- M-phase (P21/c) HfO2 (010) film with 6 layers of metal ions and vacuum on both sides, pristine surfaces, ε_biaxial = -1.5%: r²SCAN+rVV10 (remark: not checked against measurements) cation-plane spacing d(1–2), numbered from the outermost plane, mean of top and bottom 2.413 Å, cation-plane spacing d(2–3), numbered from the outermost plane, mean of top and bottom 2.672 Å, cation-plane spacing d(3–4), numbered from the outermost plane, mean of top and bottom 2.602 Å
- M-phase (P21/c) Hf0.5Zr0.5O2 (111) film with 5 layers of metal ions and vacuum on both sides, alternately stacked hafnium and zirconium planes, uncoated: r²SCAN+rVV10 (remark: not checked against measurements) cation-plane spacing d(1–2), numbered from the outermost plane, mean of top and bottom 2.817 Å, cation-plane spacing d(2–3), numbered from the outermost plane, mean of top and bottom 2.830 Å
- free-standing (111) slab of polar orthorhombic (Pca21) ZrO2 with 5 cation layers, polar c axis, 2 O replaced with F (2 F per O) on each face of a 46 Å² surface cell: r²SCAN+rVV10 (remark: not checked against measurements; it may have no barrier to the lower form; only metastable) interlayer spacing between cation layers 1 and 2 (numbered from the positively polarized surface) 3.030 Å, interlayer spacing between cation layers 2 and 3 (numbered from the positively polarized surface) 3.003 Å, interlayer spacing between cation layers 3 and 4 (numbered from the positively polarized surface) 2.996 Å, interlayer spacing between cation layers 4 and 5 (numbered from the positively polarized surface) 3.006 Å